Calculated properties

MoTi₅Sb₂ (No. 115) by PET-OMat-S (machine-learned potential) -> K_0 129 GPa
Zn₂RhCoHf₈ (No. 139) by DFT-r2SCAN -> atomic volume 18.9 A^3/atom
antiperovskite Sr3SnO (Pm-3m) by PET-OMat-S (machine-learned potential) -> frequency of the lowest Γ-point optical mode (negative values denote imaginary frequencies) 79.85 1/cm
Zn₆ZrSc (No. 187), at the lattice parameters of YZrZn₆ by DFT-r2SCAN -> average nearest-neighbor distance 2.743 Å, average distance from the Sc site to its 12 nearest neighbors 2.933 Å
YScSe₃ (No. 11) by DFT-PBEsol -> harmonic average of the effective mass of holes over crystal directions 0.423 m0, VRH shear modulus G 22.41 GPa, modulus of elasticity (Hill average) 55.56 GPa, polycrystalline Poisson's ratio ν (Hill average) 0.240, polycrystalline longitudinal elastic wave velocity v_l 3.693 km s⁻¹
Se2S (C2) by MACE-MPA-0+D3(BJ) (machine-learned potential) -> frequency of the lowest Γ-point optical mode (negative values denote imaginary frequencies) 86.18 1/cm
Sn₄PtPd (No. 123) by DFT-HSE06 -> calculated E_gap 0.00 eV
Nb₂TaTi (No. 216), at the lattice parameters of TiTaW₂ by DFT-r2SCAN -> average nearest-neighbor distance 2.773 Å, average distance from the Nb site to its 8 nearest neighbors 2.773 Å